Simulation summary

At the hybrid DFT (HSE06) level, the Ga-Zr pair (Ga_Si–Zr_Si) in alpha-quartz silica (space group P3_221, no. 154) (total magnetic moment 2 μB for q = +1 and 1 μB for q = 0, metastable configuration at q = +1) (remark: the same atoms are lower as another defect; from an extrapolated curve; such values missed their lab check) shows a reorganisation energy λ for q = +1, starting at the q = 0 equilibrium geometry of 0.98 eV and a mean number of phonons emitted (Huang–Rhys factor) on relaxing in charge state +1 from the charge 0 geometry of 25. At the hybrid DFT (HSE06) level, Ca on Hf's site next to Si on Hf's site in monoclinic HfO2 (space group P21/c) (charge -1, spin 1/2, about C1 symmetry, nucleus: O with 1 Si at 1.83 Å and 2 Hf at 2.12 Å, 2.48 Å from the atom with the most spin) (remark: this charge is never the stable one) shows a ¹⁷O principal hyperfine coupling constant (smallest in magnitude) of 0.25 MHz, a principal component of A(¹⁷O) with the second-largest magnitude of 0.34 MHz, an oxygen-17 hyperfine interaction tensor eigenvalue farthest from zero of -9.43 MHz and a core-polarisation term of the isotropic ¹⁷O HFCC of 2.46 MHz.